Simulation summary

[r2SCAN] an O vacancy near the interface of amorphous La2O3 on amorphous SiO2, 2.4 Å into the amorphous La2O3 from interface 1, at a site bonded to 3 La (remark: one site in one model; shallow levels aren't counted; a charge that is stable in HSE06 wasn't tried in r2SCAN; a lower structure may be missing): stable charge with the Fermi level at the VBM of amorphous La2O3 = 2 e, stable charge with the Fermi level at the CBM of amorphous La2O3 = 0.00 e